1. AlIrTa (space group I4mm): rev-vdW-DF2 ΔH_f -0.6 eV atom⁻¹
2. CdCu2GeSe3Te (space group Cm): vdW-DF (remark: doubtful: it includes the strain energy of another functional's geometry) ΔH_f -0.2 eV atom⁻¹
3. Sc2O (space group P-3m1): revTPSS ΔH_f -2.0 eV atom⁻¹
4. MgZn3Te4 (space group P-4m2): MS-B86bl ΔH_f -0.5 eV atom⁻¹